Calculated properties

According to HSE03, a (100)-oriented PtRh2Ru surface (space group I-4m2) (film thickness 7.6 Å) (remark: doubtful: it includes the strain energy of another functional's geometry) has an E_surf of 2.8 J m⁻².